Calculated properties

With HSE12s, we obtain for a substitutional Au impurity at the Pd site in NbPdSi in Pnma (1 in every 8 substituted) a density of states N(E) averaged over approximately EF ± 0.4 eV of 0.414 states/eV per atom.
Calculations on the (100) surface of In3Al2Sb5 in I-4m2 (6.8 Å film) with r²SCAN+D3(BJ) yield a surface energy γ of 0.66 J/m2.
Calculations on Bi substituting for Se (site 2 of 2) in CdZnSeTe in I212121 (1 in 8) with DFT (PBEsol) (remark: doubtful) yield a substitution energy of 2.13 eV.
With DFT (PBEsol), we obtain for Mn substituting for Cu in Co9AgCu2 in C2/m (1 in 8) a density of states N(E) averaged over approximately EF ± 0.4 eV of 1.205 states/eV per atom, a spin polarization around the Fermi energy of -67.75 %, a net spin magnetic moment per cell of 62.7 Bohr magnetons and a largest atomic spin magnetic moment of 2.435 Bohr magnetons.
Calculations on the (11-20) surface of Ru2Co3Ni in P3m1 (7.8 Å film) with DFT (PBEsol) yield a density of states N(E) averaged over approximately EF ± 0.2 eV of 1.356 states/eV per atom, a spin polarization around the Fermi energy of -41.72 % and a largest atomic spin magnetic moment of 1.944 Bohr magnetons.
With AM05, we obtain for a substitutional Se impurity at the O site (site 2 of 2) in behoite (BeH2O2) (1 in every 16 substituted) a computed largest gap near EF of 3.835 eV and a computed occupied-unoccupied gap of 3.835 eV.
With HSE06 hybrid DFT, we obtain for a neutral K vacancy in KMnF2Cl2 in C2/m (24-atom simulation cell) (remark: not the ground state) a net spin magnetic moment per cell of 15 Bohr magnetons and a largest atomic spin magnetic moment of 3.693 Bohr magnetons.
Calculations on Ag2ZnSiS4 (110) in Pmn21 (10.0 Å thin film) with HSE06 hybrid DFT yield a computed energy gap of 3.09 eV. When bulk Ag2ZnSiS4 (monoclinic, Pc) is measured, the band gap is 3.28 eV (direct).
Calculations on Ti5As2S in Pbam with HSE06 hybrid DFT yield a computed energy gap of 0.00 eV.
With DFT (PBEsol), we obtain for Al2BAs3 (010) in Imm2 (11.4 Å thin film) a CBM depth below vacuum of 4.10 eV.
With N12, we obtain for CrPd2O6 in C2/m a largest atomic spin magnetic moment of 1.973 Bohr magnetons.
Calculations on the (001) surface of VO in P4/nmm (17.9 Å film) with PBEsol+U yield a density of states N(E) averaged over approximately EF ± 0.2 eV of 0.770 states/eV per atom.
With DFT (PBEsol), we obtain for a substitutional Sn impurity at the Al site in Hf2WAl3 in R-3m (1 in every 12 substituted) a substitution energy of 0.68 eV.
Calculations on Y6AuSe5 in C2/m with vdW-DF-C09 yield a density of states N(E) averaged over approximately EF ± 0.4 eV of 0.396 states/eV per atom.
With HLE17, we obtain for the (10-10) surface of Cd2HgO3 in R-3m (3.9 Å film) (remark: doubtful: the run may have ended in a false, metastable or unconverged electronic or spin state) a vacuum work function of 5.84 eV.
With rev-vdW-DF2, we obtain for alpha-tin monoxide in P4/nmm a ΔHf of -1.45 eV per atom. In experiments on it, the formation enthalpy is -280.7 kJ/mol (298 K).
With DFT (PBEsol), we obtain for Sb substituting for P (next to 3 Hf, 1 Sc and 2 Y) in YScHf2P4 in P2/m (1 in 16) a substitution energy of 2.07 eV.
With r2SCAN meta-GGA, we obtain for a substitutional Pb impurity at the Ga site (9-fold site) in SrPt6Ga4 in P-6m2 (1 in every 12 substituted) a substitution energy of 2.36 eV.
With DFT (PBEsol), we obtain for V substituting for Si in SiGeO4 in Cmmm (1 in 4) a net spin magnetic moment per cell of 1 Bohr magnetons and a largest atomic spin magnetic moment of 0.960 Bohr magnetons.
Calculations on a substitutional Fe impurity at the Mn site in Mn2GeBr6 in C2/m (1 in every 8 substituted) with revM06 (remark: doubtful: the step to a band edge, which was taken from another method's bands, may not hold here) yield a computed largest gap near EF of 5.605 eV and a computed occupied-unoccupied gap of 5.605 eV.
With rev-vdW-DF2, we obtain for a neutral Ru antisite on the Zr site (site 3 of 3) in Zr5Ru6Al in Immm (24-atom simulation cell, with respect to the elemental phases) (remark: doubtful: it includes the strain energy of another functional's geometry) a defect formation enthalpy ΔHf of 2.86 eV.
Calculations on AuAg (100) in Pmma (11.9 Å thin film) with DFT (PBEsol) yield a density of states N(E) averaged over approximately EF ± 0.2 eV of 0.308 states/eV per atom.
With GAM, we obtain for K2MnHgCl6 (110) in P-1 (3.6 Å thin film) (remark: not the ground state; doubtful: it includes the strain energy of another functional's geometry) a surface energy γ of 0.14 J/m2.
Calculations on CrRu2 (100) in C2/m (18.5 Å thin film) with DFT-LDA (remark: doubtful: it includes the strain energy of another functional's geometry) yield a surface energy γ of 3.23 J/m2.